Relaxed structures from a DFT study of Hf(MeCp)2Me(OMe) adsorbed on 4H-SiC(0001), with one OH on each top Si atom

They can include metastable forms and reference structures, such as a clean host or a free molecule. Learned potentials proposed many of the starting structures, and made any amorphous part.

A slab (C102H64HfO23Si88), relaxed in r2SCAN+rVV10 with the first 66 atoms held:
278
Lattice="14.0911 0 0 -4.026 12.7843 0 0 0 35" pbc="T T F"
H 0 0 5
H 3.02 0.581 5
H 6.039 1.162 5
H 9.059 1.743 5
H 12.078 2.324 5
H 1.007 2.905 5
H 4.026 3.486 5
H 7.046 4.067 5
H 10.065 4.649 5
H -1.006 5.23 5
H 2.013 5.811 5
H 5.033 6.392 5
H 8.052 6.973 5
H 11.072 7.554 5
H 0 8.135 5
H 3.02 8.716 5
H 6.039 9.297 5
H 9.059 9.879 5
H -2.013 10.46 5
H 1.007 11.041 5
H 4.026 11.622 5
H 7.046 12.203 5
C 0 0 6.098
C 3.019 0.581 6.098
C 6.039 1.162 6.098
C 9.059 1.743 6.098
C 12.078 2.324 6.098
C 1.006 2.906 6.098
C 4.026 3.487 6.098
C 7.045 4.068 6.098
C 10.065 4.649 6.098
C -1.006 5.23 6.098
C 2.013 5.811 6.098
C 5.032 6.392 6.098
C 8.052 6.973 6.098
C 11.072 7.554 6.098
C 0 8.136 6.098
C 3.019 8.717 6.098
C 6.039 9.298 6.098
C 9.059 9.879 6.098
C -2.013 10.46 6.098
C 1.006 11.041 6.098
C 4.026 11.622 6.098
C 7.045 12.203 6.098
Si 9.394 0 6.729
Si 12.414 0.581 6.729
Si 1.342 1.162 6.729
Si 4.362 1.743 6.729
Si 7.381 2.324 6.729
Si 10.4 2.906 6.729
Si -0.671 3.487 6.729
Si 2.349 4.068 6.729
Si 5.368 4.649 6.729
Si 8.387 5.23 6.729
Si 11.407 5.811 6.729
Si 0.336 6.392 6.729
Si 3.355 6.973 6.729
Si 6.375 7.554 6.729
Si 9.394 8.136 6.729
Si -1.677 8.717 6.729
Si 1.342 9.298 6.729
Si 4.362 9.879 6.729
Si 7.381 10.46 6.729
Si 10.4 11.041 6.729
Si -0.671 11.622 6.729
Si 2.349 12.203 6.729
C 9.395 -0.001 8.617
C 12.413 0.582 8.616
C 1.343 1.161 8.617
C 4.361 1.744 8.617
C 7.382 2.324 8.617
C 10.4 2.907 8.617
C -0.67 3.486 8.617
C 2.348 4.069 8.617
C 5.369 4.648 8.617
C 8.387 5.231 8.617
C 11.408 5.81 8.617
C 0.335 6.393 8.617
C 3.356 6.973 8.617
C 6.374 7.555 8.617
C 9.395 8.135 8.617
C -1.678 8.717 8.617
C 1.343 9.297 8.617
C 4.361 9.88 8.617
C 7.382 10.459 8.617
C 10.4 11.042 8.617
C -0.67 11.621 8.617
C 2.348 12.204 8.617
Si -0.001 0.001 9.245
Si 3.02 0.58 9.246
Si 6.038 1.163 9.246
Si 9.059 1.742 9.246
Si 12.077 2.325 9.245
Si 1.007 2.904 9.245
Si 4.025 3.488 9.245
Si 7.046 4.066 9.246
Si 10.064 4.65 9.246
Si -1.005 5.229 9.245
Si 2.012 5.812 9.245
Si 5.034 6.391 9.246
Si 8.051 6.974 9.245
Si 11.072 7.553 9.246
Si -0.001 8.137 9.245
Si 3.02 8.715 9.245
Si 6.038 9.299 9.245
Si 9.06 9.878 9.245
Si -2.014 10.461 9.246
Si 1.007 11.04 9.246
Si 4.025 11.623 9.245
Si 7.046 12.202 9.245
C -0.002 0.003 11.128
C 3.023 0.577 11.129
C 6.037 1.165 11.129
C 9.062 1.74 11.129
C 12.076 2.327 11.127
C 1.01 2.902 11.129
C 4.024 3.489 11.129
C 7.049 4.064 11.129
C 10.063 4.652 11.129
C -1.002 5.226 11.127
C 2.011 5.814 11.129
C 5.036 6.388 11.129
C 8.05 6.976 11.128
C 11.075 7.551 11.129
C -0.002 8.138 11.128
C 3.023 8.713 11.129
C 6.036 9.3 11.128
C 9.062 9.875 11.128
C -2.015 10.462 11.129
C 1.01 11.037 11.129
C 4.023 11.625 11.128
C 7.049 12.2 11.127
Si 7.713 0.585 11.765
Si 10.74 1.158 11.763
Si -0.339 1.747 11.764
Si 2.688 2.319 11.764
Si 5.699 2.909 11.764
Si 8.727 3.482 11.765
Si 11.741 4.071 11.762
Si 0.676 4.644 11.764
Si 3.687 5.234 11.764
Si 6.715 5.805 11.764
Si 9.726 6.397 11.765
Si -1.337 6.968 11.763
Si 1.674 7.558 11.764
Si 4.701 8.13 11.764
Si 7.713 8.72 11.762
Si 10.74 9.293 11.765
Si -0.339 9.883 11.765
Si 2.688 10.455 11.764
Si 5.7 11.046 11.762
Si 8.727 11.617 11.763
Si -2.352 12.207 11.765
Si 0.675 12.779 11.764
C 7.702 0.59 13.657
C 10.743 1.147 13.654
C -0.349 1.75 13.655
C 2.691 2.307 13.655
C 5.689 2.913 13.654
C 8.731 3.471 13.658
C 11.732 4.075 13.651
C 0.679 4.632 13.656
C 3.677 5.238 13.656
C 6.718 5.794 13.656
C 9.715 6.401 13.659
C -1.335 6.956 13.653
C 1.663 7.562 13.655
C 4.703 8.118 13.657
C 7.702 8.725 13.651
C 10.742 9.281 13.658
C -0.35 9.886 13.657
C 2.691 10.444 13.656
C 5.689 11.051 13.652
C 8.729 11.607 13.654
C -2.363 12.21 13.657
C 0.678 12.768 13.655
Si 14.07 0.005 14.265
Si 3.024 0.558 14.265
Si 6.017 1.168 14.265
Si 9.063 1.721 14.266
Si 12.058 2.33 14.264
Si 1.011 2.882 14.265
Si 4.005 3.492 14.264
Si 7.05 4.043 14.265
Si 10.049 4.654 14.261
Si -1.001 5.207 14.262
Si 1.993 5.817 14.266
Si 5.038 6.368 14.264
Si 8.03 6.983 14.265
Si 11.077 7.531 14.264
Si -0.021 8.141 14.264
Si 3.022 8.694 14.265
Si 6.018 9.306 14.258
Si 9.06 9.857 14.263
Si -2.035 10.465 14.268
Si 1.01 11.018 14.266
Si 4.006 11.629 14.265
Si 7.049 12.182 14.263
O 2.995 0.436 15.914
O 5.886 1.154 15.913
O 9.028 1.601 15.915
O 11.934 2.316 15.912
O 0.982 2.759 15.914
O 3.876 3.485 15.913
O 7.003 3.907 15.912
O 9.947 4.636 15.909
O -1.033 5.083 15.912
O 1.87 5.81 15.915
O 5.03 6.238 15.916
O 7.884 6.971 15.913
O 11.067 7.4 15.914
O -0.152 8.125 15.913
O 2.973 8.567 15.913
O 5.89 9.298 15.903
O 9.015 9.734 15.909
O -2.162 10.452 15.916
O 0.976 10.896 15.914
O 3.881 11.616 15.915
O 7.015 12.064 15.91
O 9.916 12.777 15.914
H 3.84 0.678 16.324
H 0.217 0.79 16.327
H 9.866 1.853 16.334
H 6.247 1.952 16.33
H 1.827 3.001 16.324
H 12.301 3.113 16.326
H 4.231 4.294 16.315
H -0.191 5.33 16.325
H 10.381 5.401 16.319
H 5.901 6.443 16.297
H 2.219 6.618 16.324
H -2.171 7.646 16.306
H 0.218 8.918 16.33
H 9.846 9.983 16.341
H 6.258 10.089 16.327
H -1.793 11.248 16.33
H 1.812 11.154 16.333
H 7.854 12.312 16.329
H 4.239 12.418 16.326
H 7.842 4.091 16.361
H 8.217 7.767 16.36
H 3.779 8.874 16.355
H 8.552 5.621 17.751
H 5.28 7.993 17.832
H 10.348 8.45 18.087
H 7.245 10.185 18.217
H 6.032 4.957 18.353
H 5.708 11.055 18.379
C 8.191 5.34 18.729
H 9.727 9.993 18.712
C 5.311 8.135 18.902
C 9.848 8.925 18.938
C 6.46 10.473 18.921
C 6.85 5.026 19.054
H 10.787 6.11 19.115
O 8.614 8.335 19.189
C 5.846 9.274 19.566
H 4.299 6.311 19.686
H 6.912 11.127 19.667
H 10.504 8.842 19.814
C 8.963 5.323 19.912
C 4.784 7.255 19.882
C 10.43 5.585 20.002
H 10.989 4.649 20.081
Hf 7.306 7.247 20.104
C 6.788 4.803 20.451
H 10.683 6.19 20.875
C 5.706 9.049 20.949
H 5.906 4.548 21.018
C 8.086 4.995 20.977
C 5.05 7.804 21.147
H 6.045 9.714 21.728
H 8.364 4.913 22.016
H 4.808 7.362 22.102
C 8.154 7.719 22.139
H 9.162 7.308 22.257
H 8.236 8.805 22.252
H 7.56 7.354 22.983

A slab (C102H64HfO23Si88), relaxed in r2SCAN+rVV10 with the first 66 atoms held:
278
Lattice="14.0911 0 0 -4.026 12.7843 0 0 0 35" pbc="T T F"
H 0 0 5
H 3.02 0.581 5
H 6.039 1.162 5
H 9.059 1.743 5
H 12.078 2.324 5
H 1.007 2.905 5
H 4.026 3.486 5
H 7.046 4.067 5
H 10.065 4.649 5
H -1.006 5.23 5
H 2.013 5.811 5
H 5.033 6.392 5
H 8.052 6.973 5
H 11.072 7.554 5
H 0 8.135 5
H 3.02 8.716 5
H 6.039 9.297 5
H 9.059 9.879 5
H -2.013 10.46 5
H 1.007 11.041 5
H 4.026 11.622 5
H 7.046 12.203 5
C 0 0 6.098
C 3.019 0.581 6.098
C 6.039 1.162 6.098
C 9.059 1.743 6.098
C 12.078 2.324 6.098
C 1.006 2.906 6.098
C 4.026 3.487 6.098
C 7.045 4.068 6.098
C 10.065 4.649 6.098
C -1.006 5.23 6.098
C 2.013 5.811 6.098
C 5.032 6.392 6.098
C 8.052 6.973 6.098
C 11.072 7.554 6.098
C 0 8.136 6.098
C 3.019 8.717 6.098
C 6.039 9.298 6.098
C 9.059 9.879 6.098
C -2.013 10.46 6.098
C 1.006 11.041 6.098
C 4.026 11.622 6.098
C 7.045 12.203 6.098
Si 9.394 0 6.729
Si 12.414 0.581 6.729
Si 1.342 1.162 6.729
Si 4.362 1.743 6.729
Si 7.381 2.324 6.729
Si 10.4 2.906 6.729
Si -0.671 3.487 6.729
Si 2.349 4.068 6.729
Si 5.368 4.649 6.729
Si 8.387 5.23 6.729
Si 11.407 5.811 6.729
Si 0.336 6.392 6.729
Si 3.355 6.973 6.729
Si 6.375 7.554 6.729
Si 9.394 8.136 6.729
Si -1.677 8.717 6.729
Si 1.342 9.298 6.729
Si 4.362 9.879 6.729
Si 7.381 10.46 6.729
Si 10.4 11.041 6.729
Si -0.671 11.622 6.729
Si 2.349 12.203 6.729
C 9.395 -0.001 8.617
C 12.413 0.582 8.617
C 1.343 1.161 8.617
C 4.361 1.744 8.617
C 7.381 2.324 8.617
C 10.4 2.906 8.617
C -0.671 3.486 8.617
C 2.348 4.069 8.616
C 5.369 4.649 8.617
C 8.387 5.231 8.617
C 11.408 5.811 8.617
C 0.335 6.393 8.616
C 3.356 6.973 8.617
C 6.374 7.555 8.617
C 9.395 8.135 8.617
C -1.678 8.718 8.617
C 1.343 9.297 8.617
C 4.361 9.88 8.617
C 7.382 10.459 8.617
C 10.4 11.042 8.617
C -0.67 11.621 8.617
C 2.348 12.204 8.617
Si -0.001 0.001 9.246
Si 3.021 0.579 9.245
Si 6.038 1.163 9.245
Si 9.059 1.742 9.245
Si 12.077 2.325 9.245
Si 1.007 2.904 9.245
Si 4.025 3.488 9.245
Si 7.046 4.067 9.246
Si 10.064 4.65 9.245
Si -1.006 5.229 9.245
Si 2.012 5.812 9.245
Si 5.034 6.391 9.246
Si 8.051 6.974 9.246
Si 11.072 7.553 9.246
Si -0.001 8.137 9.246
Si 3.021 8.715 9.246
Si 6.038 9.298 9.246
Si 9.06 9.878 9.245
Si -2.014 10.461 9.246
Si 1.007 11.04 9.246
Si 4.025 11.623 9.245
Si 7.047 12.202 9.245
C -0.002 0.003 11.129
C 3.023 0.577 11.128
C 6.037 1.165 11.129
C 9.062 1.74 11.128
C 12.076 2.327 11.128
C 1.009 2.902 11.127
C 4.024 3.489 11.127
C 7.048 4.065 11.129
C 10.063 4.652 11.128
C -1.003 5.227 11.128
C 2.01 5.814 11.127
C 5.036 6.389 11.13
C 8.049 6.976 11.13
C 11.075 7.551 11.129
C -0.002 8.139 11.129
C 3.024 8.713 11.13
C 6.036 9.3 11.129
C 9.063 9.876 11.128
C -2.015 10.463 11.129
C 1.01 11.038 11.13
C 4.024 11.625 11.128
C 7.049 12.2 11.128
Si 7.714 0.585 11.763
Si 10.74 1.157 11.763
Si -0.339 1.748 11.764
Si 2.688 2.319 11.762
Si 5.699 2.91 11.763
Si 8.727 3.482 11.762
Si 11.739 4.072 11.762
Si 0.675 4.644 11.762
Si 3.686 5.234 11.762
Si 6.713 5.806 11.768
Si 9.726 6.396 11.764
Si -1.338 6.968 11.765
Si 1.674 7.559 11.764
Si 4.702 8.129 11.768
Si 7.713 8.722 11.762
Si 10.741 9.292 11.765
Si -0.339 9.883 11.765
Si 2.689 10.455 11.765
Si 5.7 11.046 11.762
Si 8.728 11.617 11.764
Si -2.352 12.207 11.765
Si 0.675 12.78 11.765
C 3.675 5.239 13.649
C 7.704 0.589 13.655
C 10.743 1.147 13.655
C -0.349 1.752 13.656
C 2.69 2.307 13.652
C 5.689 2.913 13.654
C 8.729 3.47 13.652
C 11.729 4.075 13.653
C 0.677 4.632 13.653
C 6.716 5.795 13.665
C 9.716 6.4 13.655
C -1.335 6.957 13.656
C 1.664 7.564 13.655
C 4.706 8.117 13.664
C 7.704 8.727 13.65
C 10.743 9.281 13.656
C -0.349 9.887 13.657
C 2.692 10.444 13.657
C 5.69 11.05 13.652
C 8.73 11.607 13.655
C -2.362 12.211 13.657
C 0.678 12.769 13.658
Si 14.071 0.006 14.266
Si 3.023 0.56 14.266
Si 6.019 1.168 14.262
Si 9.063 1.722 14.263
Si 12.058 2.331 14.264
Si 1.011 2.884 14.264
Si 4.002 3.493 14.255
Si 7.049 4.043 14.264
Si 10.045 4.654 14.259
Si -1.003 5.207 14.264
Si 1.991 5.817 14.261
Si 5.035 6.365 14.276
Si 8.032 6.984 14.263
Si 11.075 7.531 14.268
Si -0.021 8.142 14.266
Si 3.024 8.694 14.268
Si 6.021 9.306 14.262
Si 9.063 9.857 14.263
Si -2.034 10.466 14.266
Si 1.01 11.019 14.267
Si 4.007 11.628 14.264
Si 7.05 12.181 14.262
O 2.989 0.44 15.915
O 5.907 1.161 15.913
O 9.039 1.606 15.916
O 11.928 2.315 15.913
O 0.987 2.763 15.913
O 3.871 3.496 15.903
O 7.03 3.908 15.915
O 9.913 4.618 15.905
O -1.036 5.079 15.912
O 1.855 5.809 15.908
O 4.944 6.204 15.916
O 7.914 7.001 15.909
O 11.046 7.408 15.915
O -0.146 8.131 15.914
O 2.99 8.573 15.917
O 5.905 9.315 15.91
O 9.032 9.734 15.913
O -2.162 10.454 15.915
O 0.979 10.896 15.915
O 3.884 11.618 15.913
O 7.018 12.059 15.912
O 9.916 12.778 15.914
H 3.821 0.693 16.341
H 0.221 0.788 16.33
H 6.319 1.945 16.309
H 9.89 1.85 16.314
H 1.834 3.007 16.319
H 12.291 3.112 16.33
H 7.891 4.117 16.313
H 4.189 4.329 16.291
H -0.197 5.329 16.329
H 2.216 6.61 16.32
H -2.204 7.656 16.33
H 8.272 7.814 16.301
H 3.829 8.821 16.336
H 0.217 8.931 16.326
H 9.876 9.974 16.326
H 6.262 10.126 16.306
H 1.818 11.149 16.331
H -1.798 11.251 16.329
H 7.861 12.306 16.325
H 4.257 12.413 16.323
H 10.31 5.379 16.355
H 5.726 6.409 16.451
H 8.358 5.738 17.695
H 5.164 2.973 17.924
H 3.41 5.264 18.112
H 5.532 8.296 18.133
H 8.461 3.158 18.481
H 3.974 7.528 18.49
H 2.225 4.063 18.622
C 8.504 5.377 18.702
C 5.009 7.638 18.837
O 5.645 6.398 18.917
C 5.086 3.119 18.992
C 3.031 4.714 18.974
H 8.087 8.086 18.958
C 8.526 4.026 19.123
C 4.11 3.926 19.639
H 2.594 5.438 19.665
H 9.667 8.075 19.744
H 6.702 1.82 19.807
C 8.618 6.209 19.837
C 8.641 7.702 19.817
H 4.99 8.126 19.819
C 5.883 2.499 19.986
Hf 6.394 4.981 20.015
C 8.673 4.017 20.533
H 8.201 8.126 20.72
C 4.355 3.841 21.023
C 8.716 5.359 20.97
C 5.45 2.963 21.241
H 8.717 3.143 21.164
H 3.803 4.361 21.791
C 6.005 6.16 21.895
H 4.956 6.478 21.898
H 6.617 7.066 21.931
H 8.803 5.688 21.994
H 5.874 2.706 22.201
H 6.173 5.62 22.832
